DFT results

the Si-for-Sc substitution at the Σ11 (113) symmetric [11̄0] tilt GB in Al₃Sc (L1_2) (one solute atom per 1.11 nm²) was studied in GGA-PBEsol (remark: not checked against measurements), where its energy of the solute at its most stable segregation site minus that on a substitutional site in bulk Al₃Sc equals -1.17 eV.